DFT results

## a Ga vacancy near the interface of pseudomorphic Al0.25Ga0.75N on GaN(0001), 1.6 Å into the Al0.25Ga0.75N from interface 1, the Ga face, (0001), of GaN against Al0.25Ga0.75N, at a site bonded to 4 N
HSE06 results
remark: one site in one model; the defect moves or rebonds away from this site
spin-only total magnetic moment of the supercell, charge state +4: 1 μB
minimum N–N distance across the vacancy (q = +4): 1.26 Å
Hirshfeld spin on the main spin-bearing atom, N, q = +4: 0.75 μB

## the reaction SiH4* + I* → SiH3* + HI* on Sc/Si-terminated ScSi(010) (axes c < a < b)
optB88-vdW//rev-vdW-DF2 results
remark: not checked against measurements
reaction energy for separately adsorbed reactants and products: 2.20 eV

## amorphous Ga-Zn oxide (Ga:Zn = 2:1), Ga atom (bonded to 4 O at 1.79 to 1.91 Å) (the lower in coupling of 2 such), defect-free, quenched sample 7
r2SCAN with semicore states results
remark: such values missed their lab check; a learned potential made the glass
quadrupole interaction constant C_Q of the ⁷¹Ga nucleus: -20.5 MHz

## CH3CH2O adsorbed on Ru(0001) precovered with 11.8 F per nm², 1.02 nm² cell
optB88-vdW//rev-vdW-DF2 results
remark: the same calculation in rev-vdW-DF2 missed its lab check on clean surfaces
formation energy (gas-phase references: CH₄, H₂O, H₂): 1.07 eV
change in adsorption energy relative to the clean surface (positive = weaker binding): 0.44 eV

## Zn on Si's site near the interface of amorphous SiO2 on amorphous InGaZnO4, 0.5 Å into the amorphous SiO2 from interface 2, at a site bonded to 4 O
TASK results
remark: one site in one model; includes a wider rearrangement of the stack; not converged with the cell's size; the same calculation in HSE06 missed its lab check
(-1/-2) charge transition level above the a-InGaZnO₄ VBM: 0.42 eV

## corundum (Al₂O₃), hafnium-on-aluminum substitution complexed with a calcium-on-aluminum substitution (HfAl–CaAl), charge +1, spin 1/2, about C1 symmetry, nucleus: Al with 6 O at 1.84 to 1.97 Å, 1.87 Å from the atom with the most spin
HSE06 results
remark: the isotropic part lacks core polarization
smallest-magnitude principal component of A(²⁷Al): -9.79 MHz
intermediate-magnitude principal component of A(²⁷Al): -11.7 MHz
largest-magnitude principal value of the ²⁷Al hyperfine tensor: -12.4 MHz

## oxidation of the Ge–Se bond in the GeSe cluster model GeH₂(OH)-SeGeH₃ by Br₂ in aqueous solution, 1 M etchant, +3 explicit H2O, multi-step oxidation
ωB97M-V/SMD//B3LYP-D4 results
remark: this method missed its lab check
ΔE_INT with the bond unbroken vs. separated reactants: -68.5 kJ/mol
E_elec(PC) rel. to isolated reactants: -145.4 kJ/mol

## (101) surface of α-cristobalite SiO₂ with 4.9 Q³ silanols per nm², reaction Sn-O-H* + ZrCl4 → Sn-O-ZrCl3* + HCl (next cycle's ligand exchange; following O-H* + SnCl4 → O-SnCl3* + HCl and then O-SnCl3* + H2O → O-SnCl2(OH)* + HCl and then O-SnCl2(OH)* + H2O → O-SnCl(OH)2* + HCl and then O-SnCl(OH)2* + H2O → O-Sn(OH)3* + HCl; the grafted Sn is bonded to one O and one OH of the surface), lateral cell size 1.63 nm²
HSE06-D3(BJ)//r2SCAN+rVV10 results
remark: the starting surface has a lower form
calculated pre-reaction bandgap of the thin slab with surface states included: 6.18 eV
highest occupied level of the slab relative to the vacuum level before the reaction: -8.82 eV
vacuum-aligned lowest empty level of the slab before the surface reaction: -2.64 eV
calculated gap between the highest occupied and lowest unoccupied levels of the thin slab at the transition state (surface states included): 5.32 eV
calculated post-reaction bandgap of the thin slab with surface states included and any volatile product desorbed: 5.39 eV
highest occupied orbital energy E_HOMO of the reacted slab (vacuum level at zero, any gaseous product desorbed): -8.78 eV

## reaction Cu(hfac)(cod)* → Cu(cod)* + hfac* on Al-terminated θ-CuAl2(001) precovered with 21.9 Cu per nm², 1.83 nm² cell, cod: 1,5-cyclooctadiene, hfac: hexafluoroacetylacetonate
harmonic transition-state theory on optB88-vdW//rev-vdW-DF2 results
remark: the same calculation in rev-vdW-DF2 missed its lab check on clean surfaces' barriers; the surface itself rearranges; the layer rearranges into a lower form than its reference; an adsorbed state may be short-lived; it may split as it lands; the saddle has no imaginary mode on a rigid slab; counts from the reactant's rearranged layer; the layer is metastable; an earlier saddle may be higher; may be too fast, as any rise to the separated fragments isn't counted
log10 of the forward rate constant in s⁻¹ at 200 °C: 10.3
log10 of the forward rate constant in s⁻¹ at 300 °C: 10.6
log10 of the forward rate constant in s⁻¹ at 400 °C: 10.8

## (111)-oriented diamond with hydrogen termination (one H per topmost C), band of the antisymmetric N-C stretch of CH3 bonded to N (mixed with the rock of CH3 bonded to N; 3 modes per cell) at the reacting site after the step C-H* + Hf(NMe2)4 → C-Hf(NMe2)3* + HNMe2, A_cell = 0.9 nm²
PBEsol results
remark: the product may have lower forms
mean bond length ⟨r⟩ of the stretching bonds: 1.445 Å

## InAs in F-43m, No. 216, uniaxial tension along [111] superimposed on a constant hydrostatic pressure of 4 GPa, other stress components relaxed, stress and strain relative to the hydrostatic state
r2SCAN results
remark: on a k-mesh that may miss the band edges
calculated band gap at 0% tensile strain: 0.40 eV
calculated band gap at 1% tensile strain: 0.34 eV
calculated band gap at 2.5% tensile strain: 0.23 eV
calculated band gap at 5% tensile strain: 0.00 eV
calculated band gap at 7.5% tensile strain: 0.00 eV
calculated band gap at 10% tensile strain: 0.00 eV

## unpassivated (110) face of rutile-structured SnO₂, ordered monolayer of the phosphonic acid C7H9O3P (R-PO(OH)2 → RPO3H* + H*, R = benzyl, H* on a surface anion), 3.11 molecules/nm², 2 per cell
r2SCAN+rVV10 on rev-vdW-DF2 geometries results
remark: not checked against measurements; sensitive to the slab's thickness; a proton has passed between the heads, so the equation gives their average form
grafting energy per molecule from the vapour onto the ungrafted surface (favourable when negative): -4.00 eV

## fluorinated wurtzite ZnO(10-10), with 11.9 F per nm², C atom (in C5H7O2; bonded to H and 2 C) of reacted acetylacetone (enol) (split into C5H7O2 (on Zn) and H (on O)), coverage 0.75 per nm²
HSE06 ΔSCF on r2SCAN+rVV10 geometries results
remark: its lab check passed, but had no case like this; the surface is metastable, as it has a lower form; other products may be lower
binding energy E_b of the carbon 1s level with respect to the vacuum level of the surface without adsorbates (calibrated to one measured line): 290.57 eV

## In-Ga-Zn oxide (amorphous, 3:1:1 metal atomic ratio), O atom (bonded to 3 In and 1 Zn; to 3 In without the defect; 3.28 Å from the defect) at interstitial H (charge -1; as a hydroxyl; nearest metals Ga at 2.5 Å, In at 2.7 Å, Ga at 2.7 Å, In at 2.9 Å and Ga at 3.1 Å)
LAK on r2SCAN geometries results
remark: such values missed their lab check; a learned potential made the glass; it may ionize in a larger cell; metals trap two of the electrons, and in HSE06 such forms are almost never as stable as charge +1; includes a lasting rearrangement of the glass
¹⁷O C_Q: 3.86 MHz

## Ge(111) with every top Ge atom bearing a single H, etch step (*Ge)GeI3 → *GeI + GeI2(g) (GeI2 leaving; once the site has reacted with 2 HI), A = 1.25 nm² per surface cell
rev-vdW-DF2//r2SCAN+rVV10 results
remark: not checked against measurements
surface reaction energy before product desorption: 0.10 eV

## surface step H₂* + I* → HI* + H* on the mixed Al/Sc-terminated Al₃Sc(111) surface carrying 6.0 preadsorbed I per nm², lateral cell area: 1.16 nm²
RPBE//rev-vdW-DF2 results
remark: the barrier may be too high, as the path starts above the reactants' lowest state; it binds differently on the clean surface
transition-state energy relative to that on the clean surface, both referenced to the gas phase: 0.88 eV

## Ta₄N₅ in I4/m, No. 87, tin-on-nitrogen substitution (SnN), most stable of the symmetry-inequivalent sites
r2SCAN results
net Bader charge of tin: 1.17 e
μ(Sn): 0 μB
defect relaxation volume: 8.6 Å³
minimum Sn-N distance: 2.23 Å
minimum Sn-Ta distance: 2.77 Å

## ZnGaInO₄ in P2/m, No. 10, tungsten-on-indium substitution complexed with a magnesium-on-zinc substitution (WIn–MgZn), Ga and Zn ordered in rows, charge +1, spin 1, on the In site with 6 O at a mean 2.19 Å, about C1 symmetry, nucleus: Zn with 4 O at 1.96 to 2.04 Å, 3.55 Å from the atom with the most spin
r2SCAN on HSE06 geometries results
remark: sensitive to the k-mesh; the isotropic part lacks core polarization
isotropic part of the zinc-67 hyperfine coupling: 3.28 MHz
⁶⁷Zn anisotropic hyperfine constant b (A∥ = a + 2b): 0.17 MHz

## SiO₂ on Si(001), model 3, Si dangling bond (backed by three Si, a centre of the Pb family) with added S near the interface, distance from interface 1 into the Si: 0.9 Å
HISS results
remark: one site in one model; shallow levels aren't counted; a lower structure may be missing; the passivant also bonds to other atoms; its rebonding leaves an atom further out short of a bond
q(E_F = E_VBM), Si: 1 e
defect charge state with the Fermi level at the Si conduction band edge: 0.00 e

## In-Ga-O in the amorphous phase (In:Ga at. ratio 3:1), Ga atom (bonded to 4 O; 3.54 Å from the defect) at an O vacancy (charge +2; the missing O was bonded to 2 In and 1 Ga; nearest metals Ga at 2.1 Å, In at 2.5 Å, In at 2.7 Å, In at 3.1 Å and In at 3.2 Å)
LAK on r2SCAN geometries results
remark: such values missed their lab check; a learned potential made the glass
quadrupole interaction constant C_Q of the ⁷¹Ga nucleus: 24.5 MHz

## bare β-Si3N4(0001), F atom (bonded to Si of the surface; F-surface Si 1.61 Å) of reacted MoF6 (split into F3Mo (on N) and 3 × F (on Si)), coverage 0.67 per nm²
r2SCAN+rVV10 results
remark: the surface is metastable, as it has a lower form; other products may be lower
vertical offset Δz from the highest non-H atom of the pre-adsorption surface: -0.4 Å

## As at the coincidence interface of Cu(111) with bcc Ta(110), solute coverage 1 atom per 0.78 nm², 14:10 coincidence cell, 10.2° rotation, Ta strained 3.1% and -2.7%
PBEsol results
remark: the same calculation in r2SCAN missed its lab check; an idealized interface, with no sites tried inside the Ta; the conductor would break within itself first
effect of solute on work of separation, per solute atom, Rice-Wang (positive = cohesion-enhancing, negative = embrittling), Ta-side fracture surface carrying the solute: -1.63 eV

## bixbyite In2O3 in Ia-3, Cr on In's site, charge +2, spin 1/2, on the In site with 6 O at a mean 2.19 Å, about C2 symmetry, nucleus: In with 5 O at 2.14 to 2.17 Å, 3.47 Å from the atom with the most spin, mean of 2 alike
PBEsol on HSE06 geometries results
remark: the isotropic part lacks core polarization
¹¹⁵In isotropic hyperfine constant: 36.4 MHz
axial component of the ¹¹⁵In hyperfine tensor, (A∥ − a_iso)/2: 0.97 MHz

## the reaction (CH3)2NNH2* → N(CH3)2* + NH2* on Rh(111) precovered with 2.5 Me-amd per nm², 1.57 nm² cell, Me-amd: N,N'-dimethylacetamidinate
harmonic transition-state theory on rev-vdW-DF2 results
remark: this method missed its lab check on clean surfaces' barriers; may be too fast, as any rise to the separated fragments isn't counted
log10 of the forward rate constant in s⁻¹ at 200 °C: 10.1
log10 of the forward rate constant in s⁻¹ at 300 °C: 10.7
log10 of the forward rate constant in s⁻¹ at 400 °C: 11.1

## a free-standing (001) film of 6 cation layers cut from monoclinic (P21/c) Hf0.5Zr0.5O2, Hf and Zr in alternate planes, 2×1 cell, bare, doped with 1 Ce for Hf per 53 Å² cell, dopants in the second cation layer at the face with the lower vacuum level before doping
r2SCAN+rVV10 results
remark: not checked against measurements
Ce incorporation energy per Ce (fluorite CeO₂ in, monoclinic HfO₂ out): 0.603 eV per Ce
doping-induced change in the vacuum-level step (face with the higher undoped vacuum level minus face with the lower): 0.00 eV

## HI adsorbed on Al-terminated RuAl(100) precovered with 13.0 O per nm², 1.07 nm² cell
rev-vdW-DF2 results
remark: this method missed its lab check on clean surfaces; the surface itself rearranges; the layer rearranges into a lower form than its reference; the layer has a lower arrangement that the search missed; may include a further rebuilding of the surface
ΔE_ads (negative for stable adsorption): -0.34 eV
change in adsorption energy relative to the clean surface (positive = weaker binding): 0.02 eV

## hexafluorobutadiene adsorbed on W(110), with half a layer of O in threefold hollows (2×1), coverage 0.88 per nm², intact
r2SCAN+rVV10 results
remark: not checked against measurements
binding energy to the surface (negative if bound): -0.89 eV

## (Mg, Ta) co-doped layered hexagonal AlN with 25% Mg and 12.5% Ta on the cation sites, layers held flat, epitaxially strained to the (0001) plane of the wurtzite phase at -3% biaxial strain, single Al₃₀Mg₁₂Ta₆N₄₈ SQS
r2SCAN+rVV10 results
effective number of nearest neighbors of Al: 3.4
mean bond length at Al sites: 1.792 Å
effective number of nearest neighbors of Ta: 3.7
mean bond length at Ta sites: 1.908 Å
effective number of nearest neighbors of Mg: 3.4
mean bond length at Mg sites: 1.905 Å

## SiC in F-43m, No. 216, hydrostatic tensile loading
r2SCAN results
effective elastic constant of the slowest sound wave at a mean linear strain of 12%: 91.4 GPa

## the reaction Co(tmeda)Cl2* → Co(CH3N(CH3)CH2CHN(CH3)CH3)Cl2* + H* on Si-terminated CoSi2(111) precovered with 8.1 Cl per nm², 1.49 nm² cell, tmeda: tetramethylethylenediamine
rev-vdW-DF2 results
remark: this method missed its lab check on clean surfaces' barriers; the barrier may be far too high, as the path may not begin at the reactant's lowest pose; the surface itself rearranges; the clean surface was searched harder than the layer; it binds differently on the clean surface; the clean surface's value is doubtful
transition-state energy relative to that on the clean surface, both referenced to the gas phase: 2.97 eV

## Si, substitutional gold atom complexed with a substitutional aluminum atom (AuSi–AlSi), global-minimum configuration found for each charge state
DD-r2SCAN results
remark: the spin is unsure
lowest eigenvalue of the elastic dipole tensor in charge state 0 (positive for lattice expansion): -2.1 eV
P_2 (q = 0), elastic dipole tensor eigenvalue with P_1 ≤ P_2 ≤ P_3 (positive for expansion): 8.1 eV
largest principal value of the elastic dipole tensor in charge state 0 (positive for lattice expansion): 8.1 eV

## clean Si₀.₅Ge₀.₅(100) p(2x2) slab with tilted dimers, one impact of a neutral 35 eV Ar atom, perpendicular incidence, impact site 0.1 Å from the centre of the largest hollow among the top atoms, path missing Ge (2.9 Å below the top) by 0.51 Å and Ge (4.3 Å below the top) by 1.52 Å, slab temperature 0 K, depth origin at the host's highest atom, increasing downward
r2SCAN molecular dynamics results
remark: one trajectory, not a mean
potential energy change at 33.8 fs: 21.07 eV
potential energy change at 35.4 fs: 19.36 eV
potential energy change at 64.6 fs: 12.36 eV
potential energy change at 102.1 fs: 15.88 eV
potential energy change at 123.3 fs: 19.33 eV
potential energy change at 154.6 fs: 17.88 eV